Relaxed structures from a DFT study of an adlayer of Me-amd on Al/Ru-terminated RuAl(110)

They can include metastable forms and reference structures, such as a clean host or a free molecule. Learned potentials proposed many of the starting structures, and made any amorphous part.

A slab (Al56C20H45N10Ru56), relaxed in rev-vdW-DF2 with the first 56 atoms held:
187
Lattice="14.6617 0 0 -4.8872 12.0953 0 0 0 25" pbc="T T F"
Al 3.665 0 6
Al 10.996 0 6
Ru 1.222 0.864 6
Ru 8.553 0.864 6
Al 6.109 1.728 6
Al 13.44 1.728 6
Ru 3.665 2.592 6
Ru 10.996 2.592 6
Al 1.222 3.456 6
Al 8.553 3.456 6
Ru -1.222 4.32 6
Ru 6.109 4.32 6
Al 3.665 5.184 6
Al 10.996 5.184 6
Ru 1.222 6.048 6
Ru 8.553 6.048 6
Al -1.222 6.912 6
Al 6.109 6.912 6
Ru 3.665 7.776 6
Ru 10.996 7.776 6
Al 1.222 8.639 6
Al 8.553 8.639 6
Ru -1.222 9.503 6
Ru 6.109 9.503 6
Al -3.665 10.367 6
Al 3.665 10.367 6
Ru 1.222 11.231 6
Ru 8.553 11.231 6
Al 0 0 8.116
Al 7.331 0 8.116
Ru 4.887 0.864 8.116
Ru 12.218 0.864 8.116
Al 2.444 1.728 8.116
Al 9.774 1.728 8.116
Ru 0 2.592 8.116
Ru 7.331 2.592 8.116
Al 4.887 3.456 8.116
Al 12.218 3.456 8.116
Ru 2.444 4.32 8.116
Ru 9.774 4.32 8.116
Al 0 5.184 8.116
Al 7.331 5.184 8.116
Ru -2.444 6.048 8.116
Ru 4.887 6.048 8.116
Al 2.444 6.912 8.116
Al 9.774 6.912 8.116
Ru 0 7.776 8.116
Ru 7.331 7.776 8.116
Al -2.444 8.639 8.116
Al 4.887 8.639 8.116
Ru 2.444 9.503 8.116
Ru 9.774 9.503 8.116
Al 0 10.367 8.116
Al 7.331 10.367 8.116
Ru -2.444 11.231 8.116
Ru 4.887 11.231 8.116
Al 3.655 0.004 10.152
Ru 8.541 0.849 10.239
Ru 1.203 0.867 10.192
Al 13.452 1.746 10.202
Ru 3.651 2.603 10.216
Ru 10.987 2.591 10.211
Ru -1.226 4.324 10.209
Ru 6.103 4.326 10.205
Al 3.639 5.171 10.217
Ru 1.224 6.049 10.202
Ru 8.563 6.038 10.218
Al -1.228 6.908 10.199
Al 6.137 6.911 10.195
Ru 3.674 7.761 10.202
Ru 11.01 7.776 10.21
Al 1.262 8.655 10.212
Ru -1.195 9.512 10.244
Ru 6.129 9.494 10.193
Al -3.687 10.348 10.213
Ru 8.554 11.234 10.204
Al 6.089 12.085 10.185
Al 6.088 1.737 10.252
Al 8.544 3.449 10.268
Al 1.208 3.461 10.274
Al 10.996 5.175 10.261
Al 8.572 8.635 10.265
Al 3.681 10.355 10.272
Ru 1.23 11.24 10.3
Ru 12.209 0.847 12.236
Al 9.792 6.908 12.247
Al 4.958 8.599 12.234
Al 7.368 10.339 12.243
Ru -2.437 11.229 12.213
Al 2.348 1.74 12.254
Al 9.752 1.754 12.285
Al 12.237 3.437 12.266
Al 4.838 3.511 12.276
Al 7.354 5.107 12.282
Al -0.014 5.231 12.251
Ru 4.907 6.05 12.255
Al 2.436 6.88 12.289
Ru -0.008 7.847 12.25
Al -2.463 8.651 12.305
Al -4.877 12.079 12.279
Ru 4.681 0.938 12.381
Ru 7.221 2.529 12.392
Ru -2.438 6.047 12.411
Ru 7.365 7.744 12.424
Ru 4.972 11.173 12.432
Al 2.576 12.012 12.373
Ru -0.013 2.623 12.467
Ru 2.383 4.3 12.469
Ru 9.859 4.362 12.471
Ru 2.567 9.448 12.46
Ru 9.739 9.458 12.481
Al 0.152 10.422 12.478
N 7.014 0.95 13.962
N 0.089 11.711 14.093
C 5.606 0.871 14.249
N 0.188 2.834 14.531
N 2.11 4.175 14.537
N 10.122 4.687 14.533
N 12.104 5.933 14.475
N 7.549 7.849 14.487
N 9.449 9.22 14.54
N 2.893 9.587 14.514
N 4.909 10.779 14.473
H -0.95 7.264 14.576
H 11.376 0.034 14.675
H 13.325 1.418 14.686
H 3.949 5.146 14.726
H 5.655 6.982 14.652
H -1.463 10.444 14.724
H 8.254 3.795 14.78
H 0.958 8.847 14.781
H -3.819 10.748 14.789
H 8.89 1.016 14.91
C -0.988 11.385 15.043
H 3.114 0.061 15.109
C 3.987 10.058 15.135
C 7.828 1 15.183
C 1.11 3.557 15.188
C 11.158 5.269 15.158
C 8.549 8.444 15.161
H 4.021 1.969 15.256
C -0.798 2.11 15.345
H 5.605 2.761 15.267
C -1.505 6.598 15.253
C 6.546 7.127 15.28
C 6.009 11.34 15.27
C 5.1 1.788 15.351
C 9.109 4.086 15.4
C 3.093 4.886 15.361
C 1.874 8.97 15.37
C 10.381 9.96 15.394
H 6.781 10.581 15.498
H 6.9 6.123 15.582
H -0.779 5.874 15.672
H 2.179 7.964 15.717
H 7.632 0.107 15.806
H 7.609 1.894 15.784
H 13.114 2.792 15.791
H 2.682 5.832 15.766
H -3.466 9.313 15.776
H 9.486 3.173 15.897
H -1.913 7.212 16.078
H -0.557 11.225 16.05
H -0.325 1.521 16.152
H 3.459 4.275 16.206
H 8.759 4.785 16.183
H 6.244 7.683 16.184
H 5.658 11.79 16.217
H 1.643 9.591 16.255
H 9.875 10.436 16.254
H 5.296 1.373 16.358
C 4.184 9.751 16.607
C 1.024 3.686 16.696
C 11.268 5.15 16.666
C 8.671 8.218 16.657
H 8.292 7.228 16.937
H 3.789 8.759 16.854
H 5.244 9.766 16.881
H 10.918 4.169 17.01
H 1.354 4.679 17.026
H 12.3 5.274 17.007
H 9.715 8.284 16.981
H 0.003 3.535 17.059
H 1.668 2.944 17.2
H 10.654 5.91 17.179
H 8.1 8.966 17.235
H 3.664 10.482 17.251

A slab (Al56C20H45N10Ru56), relaxed in rev-vdW-DF2 with the first 56 atoms held:
187
Lattice="14.6617 0 0 -4.8872 12.0953 0 0 0 25" pbc="T T F"
Al 3.665 0 6
Al 10.996 0 6
Ru 1.222 0.864 6
Ru 8.553 0.864 6
Al 6.109 1.728 6
Al 13.44 1.728 6
Ru 3.665 2.592 6
Ru 10.996 2.592 6
Al 1.222 3.456 6
Al 8.553 3.456 6
Ru -1.222 4.32 6
Ru 6.109 4.32 6
Al 3.665 5.184 6
Al 10.996 5.184 6
Ru 1.222 6.048 6
Ru 8.553 6.048 6
Al -1.222 6.912 6
Al 6.109 6.912 6
Ru 3.665 7.776 6
Ru 10.996 7.776 6
Al 1.222 8.639 6
Al 8.553 8.639 6
Ru -1.222 9.503 6
Ru 6.109 9.503 6
Al -3.665 10.367 6
Al 3.665 10.367 6
Ru 1.222 11.231 6
Ru 8.553 11.231 6
Al 0 0 8.116
Al 7.331 0 8.116
Ru 4.887 0.864 8.116
Ru 12.218 0.864 8.116
Al 2.444 1.728 8.116
Al 9.774 1.728 8.116
Ru 0 2.592 8.116
Ru 7.331 2.592 8.116
Al 4.887 3.456 8.116
Al 12.218 3.456 8.116
Ru 2.444 4.32 8.116
Ru 9.774 4.32 8.116
Al 0 5.184 8.116
Al 7.331 5.184 8.116
Ru -2.444 6.048 8.116
Ru 4.887 6.048 8.116
Al 2.444 6.912 8.116
Al 9.774 6.912 8.116
Ru 0 7.776 8.116
Ru 7.331 7.776 8.116
Al -2.444 8.639 8.116
Al 4.887 8.639 8.116
Ru 2.444 9.503 8.116
Ru 9.774 9.503 8.116
Al 0 10.367 8.116
Al 7.331 10.367 8.116
Ru -2.444 11.231 8.116
Ru 4.887 11.231 8.116
Al 3.669 0.021 10.247
Ru 1.214 0.861 10.204
Al 6.11 1.74 10.162
Al 13.46 1.734 10.191
Ru 3.658 2.606 10.218
Ru 10.995 2.588 10.206
Al 8.58 3.467 10.219
Ru -1.225 4.311 10.205
Ru 6.112 4.332 10.19
Al 3.644 5.173 10.22
Ru 1.216 6.036 10.203
Ru 8.564 6.047 10.21
Al -1.256 6.9 10.178
Al 6.135 6.925 10.192
Ru 3.672 7.768 10.2
Ru 10.992 7.786 10.209
Al 1.249 8.64 10.213
Ru -1.211 9.508 10.231
Ru 6.115 9.516 10.196
Ru 8.548 11.229 10.225
Al 6.077 12.093 10.209
Ru 8.529 0.848 10.251
Al 1.214 3.448 10.272
Al 11.001 5.184 10.271
Al 8.555 8.644 10.259
Al -3.662 10.376 10.271
Al 3.659 10.364 10.275
Ru 1.213 11.226 10.286
Ru 12.252 0.866 12.244
Al 2.408 1.739 12.243
Ru 7.315 2.613 12.232
Ru -0.01 7.653 12.229
Al 4.956 8.647 12.238
Al 9.777 1.743 12.287
Al 12.233 3.439 12.254
Al 4.868 3.569 12.289
Al -0.011 5.11 12.263
Al 7.364 5.176 12.273
Ru 4.912 6.089 12.255
Al 2.455 6.854 12.28
Al 9.795 6.901 12.256
Al -2.485 8.65 12.273
Al 0.11 10.166 12.346
Al 7.29 10.388 12.279
Al -4.803 12.037 12.287
Ru 4.876 1.082 12.382
Ru -2.432 6.035 12.448
Ru 7.351 7.772 12.419
Ru 4.845 11.231 12.447
Ru -2.302 11.287 12.391
Al 2.357 12.005 12.428
Ru -0.003 2.559 12.47
Ru 2.392 4.278 12.474
Ru 9.837 4.348 12.471
Ru 2.554 9.42 12.459
Ru 9.699 9.448 12.458
N -0.723 10.915 13.926
N 6.061 0.352 14.055
C 4.677 0.129 14.23
N 0.221 2.738 14.535
N 2.158 4.059 14.544
N 10.076 4.59 14.534
N 12.116 5.739 14.508
N 7.483 7.897 14.482
N 9.392 9.25 14.525
N 2.918 9.475 14.52
N 4.674 11.024 14.512
H 7.727 1.512 14.594
H -0.8 6.874 14.641
H 5.617 6.965 14.605
H 10.942 0.488 14.67
H 13.005 1.842 14.712
H 3.682 5.47 14.736
H 1.297 8.174 14.738
H -3.735 10.641 14.74
H 8.119 3.899 14.76
H -1.229 9.081 14.823
C 6.73 1.26 14.998
C -0.947 10.099 15.128
H 6.187 2.203 15.175
C 1.234 3.33 15.19
C 11.142 5.099 15.173
C 8.467 8.513 15.158
C 3.866 10.175 15.167
H 2.885 0.657 15.281
H 4.103 1.942 15.283
C -1.429 6.263 15.302
C 6.457 7.208 15.272
C 2.15 8.524 15.332
C 5.608 11.819 15.319
C 3.964 0.858 15.358
C -0.791 2.056 15.351
C 9.013 4.036 15.378
C 3.147 4.755 15.373
C 10.334 9.973 15.377
H 2.758 7.639 15.598
H -0.424 1.087 15.742
H -0.79 5.451 15.703
H 6.825 6.253 15.694
H -0.023 10.047 15.73
H 6.44 11.203 15.715
H 9.286 3.044 15.789
H 3.905 4.066 15.795
H -1.749 10.504 15.763
H -3.627 9.289 15.89
H 6.881 0.744 15.967
H -1.768 6.898 16.142
H 6.072 7.836 16.096
H 9.819 10.585 16.143
H 9.994 0.234 16.163
H 13.531 2.674 16.203
H 8.755 4.704 16.221
H 2.678 5.309 16.207
H 1.767 8.973 16.265
H 4.316 0.529 16.355
C 1.341 3.152 16.693
C 11.246 4.932 16.677
C 8.535 8.368 16.666
C 4.028 9.977 16.662
H 3.945 8.915 16.927
H 0.954 2.175 17.003
H 2.38 3.221 17.031
H 10.796 3.987 17.003
H 12.287 4.939 17.013
H 8.081 7.429 17
H 9.573 8.384 17.02
H 4.997 10.334 17.023
H 0.765 3.923 17.234
H 10.722 5.746 17.208
H 8.006 9.193 17.176
H 3.243 10.512 17.224

A slab (Al56C20H45N10Ru56), relaxed in rev-vdW-DF2 with the first 56 atoms held:
187
Lattice="14.6617 0 0 -4.8872 12.0953 0 0 0 25" pbc="T T F"
Al 3.665 0 6
Al 10.996 0 6
Ru 1.222 0.864 6
Ru 8.553 0.864 6
Al 6.109 1.728 6
Al 13.44 1.728 6
Ru 3.665 2.592 6
Ru 10.996 2.592 6
Al 1.222 3.456 6
Al 8.553 3.456 6
Ru -1.222 4.32 6
Ru 6.109 4.32 6
Al 3.665 5.184 6
Al 10.996 5.184 6
Ru 1.222 6.048 6
Ru 8.553 6.048 6
Al -1.222 6.912 6
Al 6.109 6.912 6
Ru 3.665 7.776 6
Ru 10.996 7.776 6
Al 1.222 8.639 6
Al 8.553 8.639 6
Ru -1.222 9.503 6
Ru 6.109 9.503 6
Al -3.665 10.367 6
Al 3.665 10.367 6
Ru 1.222 11.231 6
Ru 8.553 11.231 6
Al 0 0 8.116
Al 7.331 0 8.116
Ru 4.887 0.864 8.116
Ru 12.218 0.864 8.116
Al 2.444 1.728 8.116
Al 9.774 1.728 8.116
Ru 0 2.592 8.116
Ru 7.331 2.592 8.116
Al 4.887 3.456 8.116
Al 12.218 3.456 8.116
Ru 2.444 4.32 8.116
Ru 9.774 4.32 8.116
Al 0 5.184 8.116
Al 7.331 5.184 8.116
Ru -2.444 6.048 8.116
Ru 4.887 6.048 8.116
Al 2.444 6.912 8.116
Al 9.774 6.912 8.116
Ru 0 7.776 8.116
Ru 7.331 7.776 8.116
Al -2.444 8.639 8.116
Al 4.887 8.639 8.116
Ru 2.444 9.503 8.116
Ru 9.774 9.503 8.116
Al 0 10.367 8.116
Al 7.331 10.367 8.116
Ru -2.444 11.231 8.116
Ru 4.887 11.231 8.116
Al 3.67 0.02 10.247
Ru 1.214 0.86 10.204
Al 6.11 1.74 10.162
Al 13.461 1.733 10.191
Ru 3.658 2.605 10.218
Ru 10.995 2.588 10.206
Al 8.58 3.467 10.218
Ru -1.225 4.311 10.205
Ru 6.112 4.332 10.19
Al 3.644 5.172 10.22
Ru 1.216 6.035 10.203
Ru 8.564 6.047 10.21
Al -1.256 6.9 10.177
Al 6.135 6.925 10.192
Ru 3.672 7.767 10.2
Ru 10.992 7.786 10.209
Al 1.25 8.639 10.213
Ru -1.21 9.508 10.231
Ru 6.115 9.515 10.196
Ru 8.549 11.229 10.225
Al 6.077 12.092 10.209
Ru 8.529 0.848 10.251
Al 1.214 3.447 10.272
Al 11.001 5.184 10.271
Al 8.556 8.644 10.259
Al -3.662 10.375 10.271
Al 3.659 10.363 10.275
Ru 1.213 11.226 10.287
Ru 12.253 0.865 12.244
Al 2.409 1.738 12.243
Ru 7.316 2.612 12.23
Ru -0.011 7.651 12.229
Al 4.957 8.646 12.238
Al 9.778 1.741 12.287
Al 12.233 3.438 12.254
Al 4.869 3.569 12.289
Al -0.01 5.109 12.263
Al 7.364 5.175 12.272
Ru 4.912 6.088 12.255
Al 2.455 6.853 12.28
Al 9.796 6.9 12.256
Al -2.486 8.649 12.273
Al 0.111 10.165 12.345
Al 7.29 10.387 12.28
Al -4.802 12.035 12.287
Ru 4.877 1.081 12.384
Ru -2.431 6.035 12.449
Ru 7.352 7.771 12.418
Ru 4.845 11.229 12.447
Ru -2.302 11.286 12.391
Al 2.358 12.004 12.43
Ru -0.003 2.558 12.47
Ru 2.392 4.277 12.475
Ru 9.837 4.347 12.47
Ru 2.554 9.419 12.459
Ru 9.699 9.447 12.458
N -0.725 10.913 13.926
N 6.061 0.347 14.058
C 4.677 0.126 14.23
N 0.221 2.737 14.535
N 2.16 4.056 14.544
N 10.08 4.58 14.533
N 12.117 5.734 14.508
N 7.485 7.891 14.48
N 9.394 9.243 14.526
N 2.92 9.471 14.52
N 4.678 11.018 14.512
H 7.738 1.48 14.621
H -0.802 6.874 14.643
H 5.616 6.964 14.605
H 10.942 0.484 14.674
H 13.003 1.846 14.714
H 3.684 5.467 14.736
H 1.293 8.178 14.739
H -3.734 10.635 14.743
H 8.126 3.88 14.758
H -1.229 9.078 14.823
C 6.731 1.246 15.01
C -0.947 10.097 15.128
H 6.201 2.198 15.177
C 1.236 3.326 15.19
C 11.146 5.088 15.172
C 8.471 8.502 15.158
C 3.871 10.166 15.166
H 2.884 0.658 15.279
H 4.108 1.939 15.286
C -1.428 6.258 15.303
C 6.461 7.196 15.27
C 2.148 8.523 15.331
C 5.616 11.808 15.319
C 3.964 0.854 15.358
C -0.79 2.054 15.352
C 9.021 4.018 15.376
C 3.15 4.752 15.373
C 10.338 9.962 15.378
H 2.752 7.634 15.595
H -0.425 1.082 15.737
H -0.785 5.447 15.698
H 6.829 6.236 15.68
H -0.023 10.045 15.729
H 6.452 11.191 15.704
H 9.299 3.025 15.781
H 3.908 4.061 15.794
H -1.749 10.502 15.763
H -3.619 9.275 15.883
H 6.856 0.728 15.981
H -1.768 6.888 16.146
H 6.084 7.816 16.104
H 10.006 0.214 16.171
H 13.535 2.67 16.206
H 8.762 4.68 16.223
H 2.681 5.304 16.208
H 9.825 10.567 16.151
H 1.77 8.972 16.266
H 4.314 0.523 16.355
C 1.344 3.146 16.692
C 11.253 4.913 16.675
C 8.546 8.347 16.664
C 4.04 9.964 16.66
H 3.939 8.903 16.924
H 0.96 2.167 17
H 2.382 3.218 17.03
H 10.812 3.962 16.994
H 12.295 4.927 17.01
H 8.095 7.404 16.992
H 9.584 8.361 17.013
H 5.018 10.301 17.013
H 0.765 3.914 17.236
H 10.722 5.719 17.212
H 8.017 9.166 17.183
H 3.27 10.513 17.229

A slab (Al56C24H54N12Ru56), relaxed in rev-vdW-DF2 with the first 56 atoms held:
202
Lattice="14.6617 0 0 -4.8872 12.0953 0 0 0 25" pbc="T T F"
Al 3.665 0 6
Al 10.996 0 6
Ru 1.222 0.864 6
Ru 8.553 0.864 6
Al 6.109 1.728 6
Al 13.44 1.728 6
Ru 3.665 2.592 6
Ru 10.996 2.592 6
Al 1.222 3.456 6
Al 8.553 3.456 6
Ru -1.222 4.32 6
Ru 6.109 4.32 6
Al 3.665 5.184 6
Al 10.996 5.184 6
Ru 1.222 6.048 6
Ru 8.553 6.048 6
Al -1.222 6.912 6
Al 6.109 6.912 6
Ru 3.665 7.776 6
Ru 10.996 7.776 6
Al 1.222 8.639 6
Al 8.553 8.639 6
Ru -1.222 9.503 6
Ru 6.109 9.503 6
Al -3.665 10.367 6
Al 3.665 10.367 6
Ru 1.222 11.231 6
Ru 8.553 11.231 6
Al 0 0 8.116
Al 7.331 0 8.116
Ru 4.887 0.864 8.116
Ru 12.218 0.864 8.116
Al 2.444 1.728 8.116
Al 9.774 1.728 8.116
Ru 0 2.592 8.116
Ru 7.331 2.592 8.116
Al 4.887 3.456 8.116
Al 12.218 3.456 8.116
Ru 2.444 4.32 8.116
Ru 9.774 4.32 8.116
Al 0 5.184 8.116
Al 7.331 5.184 8.116
Ru -2.444 6.048 8.116
Ru 4.887 6.048 8.116
Al 2.444 6.912 8.116
Al 9.774 6.912 8.116
Ru 0 7.776 8.116
Ru 7.331 7.776 8.116
Al -2.444 8.639 8.116
Al 4.887 8.639 8.116
Ru 2.444 9.503 8.116
Ru 9.774 9.503 8.116
Al 0 10.367 8.116
Al 7.331 10.367 8.116
Ru -2.444 11.231 8.116
Ru 4.887 11.231 8.116
Ru 1.223 0.866 10.184
Ru 8.554 0.866 10.183
Al 6.142 1.747 10.197
Al 13.473 1.747 10.196
Ru 3.669 2.588 10.199
Ru 11 2.588 10.199
Ru -1.224 4.324 10.199
Ru 6.107 4.324 10.199
Al 3.633 5.164 10.195
Al 10.964 5.164 10.195
Ru 1.221 6.045 10.183
Ru 8.552 6.045 10.183
Al -1.21 6.925 10.173
Al 6.121 6.925 10.172
Ru -1.221 9.503 10.242
Ru 6.11 9.503 10.242
Al -1.233 12.081 10.173
Al 6.098 12.081 10.173
Al 1.222 3.455 10.279
Al 8.552 3.455 10.279
Ru 3.683 7.791 10.263
Ru 11.014 7.79 10.263
Al 1.234 8.648 10.29
Al 8.565 8.647 10.29
Al -3.677 10.359 10.29
Al 3.654 10.359 10.29
Ru 1.205 11.216 10.264
Ru 8.536 11.216 10.264
Al 0.046 0.036 12.233
Al 7.377 0.037 12.233
Ru 4.877 0.884 12.22
Ru 12.208 0.884 12.22
Al 2.421 1.748 12.239
Al 9.752 1.748 12.239
Al 0.026 5.161 12.24
Al 7.356 5.161 12.24
Ru -2.431 6.026 12.219
Ru 4.9 6.026 12.219
Al 2.399 6.874 12.231
Al 9.729 6.874 12.231
Al 4.889 3.455 12.259
Al 12.22 3.455 12.258
Ru -0.032 7.688 12.395
Ru 7.298 7.688 12.395
Al -2.438 8.693 12.403
Al 4.892 8.693 12.404
Al -0.003 10.312 12.404
Al 7.328 10.312 12.405
Ru -2.41 11.317 12.396
Ru 4.921 11.317 12.396
Ru 0.008 2.614 12.486
Ru 7.339 2.614 12.486
Ru 2.439 4.296 12.48
Ru 9.77 4.296 12.48
Ru 2.445 9.503 12.534
Ru 9.775 9.502 12.534
H 11.236 6.847 14.248
N -3.313 8.936 14.249
H 5.867 0.06 14.258
H 13.201 0.058 14.26
H 3.902 6.85 14.251
N 4.017 8.938 14.25
N 0.872 10.065 14.25
N 8.204 10.063 14.251
N 0.045 7.905 14.469
N 7.374 7.904 14.469
N -2.484 11.095 14.471
N 4.848 11.097 14.47
N 0.186 2.917 14.565
N 7.517 2.918 14.565
N 2.276 3.981 14.555
N 9.607 3.98 14.555
H 5.558 2.215 14.726
H 12.889 2.214 14.726
H 4.206 4.757 14.734
H 11.539 4.752 14.734
H 3.396 0.808 14.788
H 10.733 0.808 14.786
H -0.957 6.102 14.787
H 6.369 6.103 14.786
C 3.771 7.687 14.969
C 11.104 7.683 14.967
C 0.541 8.987 15.036
C 7.871 8.985 15.036
C -2.977 10.011 15.036
C 4.354 10.014 15.037
C 1.12 11.315 14.971
C 8.453 11.313 14.972
C 1.238 3.439 15.214
C 8.569 3.44 15.214
C 2.688 0.157 15.318
C 10.023 0.159 15.317
C -0.238 6.744 15.313
C 7.089 6.744 15.312
C -0.95 2.503 15.392
C 6.38 2.505 15.392
C 3.398 4.412 15.389
C 10.73 4.409 15.389
H 2.742 7.607 15.362
H 10.075 7.601 15.359
H 2.152 11.397 15.355
H 9.485 11.393 15.356
H 1.767 0.745 15.491
H 9.103 0.749 15.489
H 0.681 6.147 15.467
H 8.007 6.145 15.466
H -2.837 7.511 15.783
H 4.491 7.514 15.785
H 0.407 11.482 15.794
H 7.74 11.479 15.796
H 6.616 1.635 16.035
H 13.947 1.632 16.034
H -1.307 3.322 16.041
H 6.023 3.325 16.04
H 3.791 3.588 16.011
H 11.121 3.585 16.012
H 3.125 5.243 16.069
H 10.459 5.241 16.068
H -0.659 7.013 16.298
H 6.669 7.013 16.297
H -1.764 11.979 16.296
H 5.571 11.981 16.295
C 0.729 9.046 16.536
C 8.06 9.043 16.537
C -3.155 9.948 16.538
C 4.177 9.953 16.538
C 1.294 3.421 16.731
C 8.624 3.424 16.731
H 3.539 9.121 16.846
H 10.87 9.116 16.845
H 1.379 9.87 16.838
H 8.71 9.867 16.839
H 1.165 8.111 16.914
H 8.498 8.107 16.913
H -3.6 10.878 16.919
H 3.732 10.884 16.919
H 2.177 2.86 17.076
H 9.503 2.858 17.077
H 1.397 4.442 17.135
H 8.733 4.444 17.134
H -0.235 9.177 17.057
H 7.096 9.172 17.058
H -2.185 9.83 17.051
H 5.146 9.834 17.052
H 0.415 2.966 17.189
H 7.742 2.976 17.19

A slab (Al56C24H54N12Ru56), relaxed in rev-vdW-DF2 with the first 56 atoms held:
202
Lattice="14.6617 0 0 -4.8872 12.0953 0 0 0 25" pbc="T T F"
Al 3.665 0 6
Al 10.996 0 6
Ru 1.222 0.864 6
Ru 8.553 0.864 6
Al 6.109 1.728 6
Al 13.44 1.728 6
Ru 3.665 2.592 6
Ru 10.996 2.592 6
Al 1.222 3.456 6
Al 8.553 3.456 6
Ru -1.222 4.32 6
Ru 6.109 4.32 6
Al 3.665 5.184 6
Al 10.996 5.184 6
Ru 1.222 6.048 6
Ru 8.553 6.048 6
Al -1.222 6.912 6
Al 6.109 6.912 6
Ru 3.665 7.776 6
Ru 10.996 7.776 6
Al 1.222 8.639 6
Al 8.553 8.639 6
Ru -1.222 9.503 6
Ru 6.109 9.503 6
Al -3.665 10.367 6
Al 3.665 10.367 6
Ru 1.222 11.231 6
Ru 8.553 11.231 6
Al 0 0 8.116
Al 7.331 0 8.116
Ru 4.887 0.864 8.116
Ru 12.218 0.864 8.116
Al 2.444 1.728 8.116
Al 9.774 1.728 8.116
Ru 0 2.592 8.116
Ru 7.331 2.592 8.116
Al 4.887 3.456 8.116
Al 12.218 3.456 8.116
Ru 2.444 4.32 8.116
Ru 9.774 4.32 8.116
Al 0 5.184 8.116
Al 7.331 5.184 8.116
Ru -2.444 6.048 8.116
Ru 4.887 6.048 8.116
Al 2.444 6.912 8.116
Al 9.774 6.912 8.116
Ru 0 7.776 8.116
Ru 7.331 7.776 8.116
Al -2.444 8.639 8.116
Al 4.887 8.639 8.116
Ru 2.444 9.503 8.116
Ru 9.774 9.503 8.116
Al 0 10.367 8.116
Al 7.331 10.367 8.116
Ru -2.444 11.231 8.116
Ru 4.887 11.231 8.116
Ru 1.223 0.866 10.184
Ru 8.553 0.866 10.184
Al 6.142 1.747 10.197
Al 13.472 1.747 10.196
Ru 3.668 2.587 10.199
Ru 10.999 2.588 10.199
Ru -1.225 4.324 10.199
Ru 6.106 4.324 10.199
Al 3.633 5.164 10.196
Al 10.964 5.165 10.196
Ru 1.221 6.045 10.183
Ru 8.552 6.045 10.183
Al -1.21 6.925 10.173
Al 6.12 6.925 10.173
Ru -1.222 9.503 10.242
Ru 6.109 9.503 10.242
Al -1.233 12.081 10.173
Al 6.097 12.081 10.172
Al 1.222 3.456 10.278
Al 8.552 3.455 10.279
Ru 3.683 7.791 10.264
Ru 11.014 7.791 10.263
Al 1.234 8.648 10.29
Al 8.565 8.648 10.29
Al -3.678 10.359 10.29
Al 3.653 10.359 10.29
Ru 1.204 11.216 10.264
Ru 8.535 11.216 10.264
Al 0.045 0.037 12.232
Al 7.376 0.037 12.233
Ru 4.876 0.885 12.22
Ru 12.206 0.884 12.219
Al 2.419 1.75 12.24
Al 9.75 1.749 12.239
Al 0.024 5.163 12.238
Al 7.355 5.162 12.239
Ru -2.432 6.027 12.219
Ru 4.898 6.026 12.22
Al 2.398 6.874 12.232
Al 9.729 6.875 12.232
Al 4.887 3.455 12.258
Al 12.218 3.455 12.26
Ru -0.034 7.688 12.396
Ru 7.298 7.688 12.395
Al -2.439 8.694 12.404
Al 4.891 8.694 12.404
Al -0.004 10.312 12.404
Al 7.327 10.312 12.405
Ru -2.41 11.318 12.395
Ru 4.921 11.318 12.396
Ru 0.006 2.616 12.481
Ru 7.337 2.616 12.486
Ru 2.438 4.297 12.485
Ru 9.769 4.297 12.48
Ru 2.443 9.503 12.534
Ru 9.774 9.503 12.534
N 4.017 8.938 14.25
H 5.868 0.06 14.254
H 13.203 0.056 14.255
H 3.91 6.848 14.256
H 11.239 6.852 14.255
N -3.313 8.941 14.251
N 0.87 10.066 14.25
N 8.202 10.064 14.251
N 0.042 7.906 14.471
N 7.372 7.904 14.469
N -2.486 11.102 14.469
N 4.843 11.1 14.47
N 0.171 2.933 14.556
N 7.511 2.924 14.565
N 2.261 3.996 14.564
N 9.601 3.986 14.556
H 12.916 2.126 14.736
H 5.566 2.183 14.724
H 4.23 4.668 14.727
H 11.547 4.718 14.736
H 3.406 0.808 14.786
H 10.724 0.812 14.787
H -0.949 6.097 14.787
H 6.366 6.103 14.785
C 3.771 7.687 14.97
C 11.102 7.69 14.971
C 0.536 8.989 15.037
C 7.867 8.987 15.036
C -2.981 10.019 15.036
C 4.349 10.016 15.036
C 1.115 11.317 14.97
C 8.448 11.315 14.972
C 1.206 3.481 15.214
C 8.558 3.454 15.215
C 2.685 0.167 15.312
C 10.012 0.163 15.316
C -0.241 6.748 15.317
C 7.085 6.745 15.312
C -0.948 2.495 15.39
C 6.377 2.498 15.39
C 3.401 4.399 15.391
C 10.725 4.409 15.391
H 2.74 7.605 15.357
H 10.071 7.608 15.358
H 2.144 11.399 15.361
H 9.477 11.395 15.363
H 1.766 0.766 15.464
H 9.091 0.753 15.482
H 8.003 6.146 15.468
H 0.681 6.161 15.488
H -2.844 7.522 15.792
H 4.487 7.521 15.791
H 0.396 11.486 15.789
H 7.729 11.485 15.789
H 6.628 1.644 16.049
H 5.996 3.319 16.023
H 13.3 3.321 15.995
H 11.088 3.592 16.039
H 3.178 5.281 16.023
H 10.468 5.265 16.045
H -0.663 1.681 16.086
H 3.74 3.581 16.051
H -0.676 7.02 16.296
H 6.663 7.014 16.296
H -1.783 11.994 16.298
H 5.556 11.987 16.297
C 0.718 9.049 16.538
C 8.049 9.045 16.538
C -3.164 9.959 16.538
C 4.164 9.956 16.537
C 8.607 3.45 16.732
C 1.149 3.508 16.73
H 3.519 9.129 16.841
H 10.854 9.131 16.842
H 1.357 9.88 16.844
H 8.691 9.875 16.843
H 1.164 8.118 16.916
H 8.492 8.113 16.916
H -3.607 10.892 16.915
H 3.723 10.89 16.915
H 1.137 2.486 17.145
H 9.418 2.793 17.087
H 0.224 3.995 17.072
H 8.825 4.455 17.124
H -0.25 9.167 17.055
H 7.081 9.167 17.054
H -2.198 9.836 17.055
H 5.13 9.831 17.055
H 7.679 3.105 17.191
H 1.988 4.042 17.181
